Computed values

Q: What does r2SCAN meta-GGA give for Zr at the Σ7 (0001) twist grain boundary in hcp Ru (area per solute atom of 1.33 nm²) (remark: only its sign was checked against measurements)?
A: The Rice-Wang change in work of separation per solute atom, solute at its most stable site on either fracture surface (negative if embrittling) is -0.85 eV and the change in work of separation per unit area (solute at its most stable site on either fracture surface) is -0.10 J/m².

Task: estimate the RPBE result for Ar solute atom at the [001] symmetric tilt Σ5 (310) grain boundary in face-centred cubic Cu (area per solute atom of 0.81 nm²) (remark: only its sign in r2SCAN was checked against measurements).
Answer: ΔW_sep per solute atom (Rice-Wang), as-cleaved solute site, negative for embrittlement -3.77 eV